Task: estimate the PBEsol result for BaCo$_{3}$Ni$_{2}$ (No. 191) (with the lattice vectors of BaRh$_{3}$Ni$_{2}$).
Answer: net magnetization 1.0 Bohr magnetons per atom

Q: What does HSE06 give for Cu2CoGaSe4 (Fmm2) (spins up-up-down)?
A: The net magnetization is 0.0 Bohr magnetons per atom.

Q: What does PBEsol give for Au$_{9}$Cu$_{2}$Mn (No. 123)?
A: The net magnetization is 0.4 Bohr magnetons per atom.

Q: What does TM give for Br$_{6}$Na$_{2}$U (No. 225)?
A: The net magnetization is 0.2 Bohr magnetons per atom.

Task: estimate the PBEsol result for Nd2CuO4 (I4/mmm) (at 3 GPa).
Answer: net magnetization 0.8 Bohr magnetons per atom

Task: estimate the AM05 result for CFeY$_{2}$ (No. 71) (alternating spin-up and spin-down (110) planes).
Answer: net magnetization 0.0 Bohr magnetons per atom

Task: estimate the PBEsol result for BiInMn$_{2}$Pd$_{4}$ (No. 166).
Answer: net magnetization 1.1 Bohr magnetons per atom

Task: estimate the PBEsol result for Mn2Mo3Pt2Ni3 (P4/mmm) (remark: doubtful: a reported test of magnetic order or of stability may not show what is said of it).
Answer: net magnetization 0.8 Bohr magnetons per atom

Task: estimate the r2SCAN result for Sb6CrP2O16 (C2).
Answer: net magnetization 0.1 Bohr magnetons per atom

Task: estimate the r2SCAN result for F$_{2}$HgMn (No. 12) ((001)-plane biaxial strain: +1%).
Answer: net magnetization 0.0 Bohr magnetons per atom

Task: estimate the PBEsol+SOC result for CoFePt (No. 194) (external pressure of 4.5 GPa).
Answer: net magnetization 1.6 Bohr magnetons per atom

Q: What does r2SCAN give for CGaMnZr (No. 187)?
A: The net magnetization is 0.6 Bohr magnetons per atom.